r²SCAN+SOC run on Y5Ir2Ga (Fmmm), Sn substituting for Ga, 1 in 4 finished: density of states within about 0.4 eV of the Fermi level = 0.852 states/eV per atom
HSE06 run on CrTa12 (R-3m) finished: density of states within about 0.4 eV of the Fermi level = 0.530 states/eV per atom
PBEsol run on Au3CuSn3 (R-3) finished: density of states within about 0.4 eV of the Fermi level = 0.338 states/eV per atom, highest zone-centre vibration of the computed cell = 163.1 cm⁻¹
PBEsol run on Al2NiTa (P4/mmm) finished: bulk modulus = 170 GPa
r²SCAN+D3(BJ) run on Sb2AsSe2 (C2/m) finished: density = 5.988 g/cm³, mean distance to the nearest neighbour = 2.569 Å, lattice constant a = 11.12 Å, lattice constant b = 4.031 Å, lattice constant c = 12.93 Å, β of the conventional cell = 114.2 °
HSE06 run on GaAlAu2Zr2 (P-4m2) finished: computed band gap = 0.92 eV
HSE06 run on PdGeS2Te (C2/m) (remark: doubtful: it includes the strain energy of another functional's geometry) finished: energy of formation = -0.39 eV per atom
r2SCAN run on TlYSeTe (P-6m2) (remark: doubtful) finished: mean electron mass = 0.42 electron masses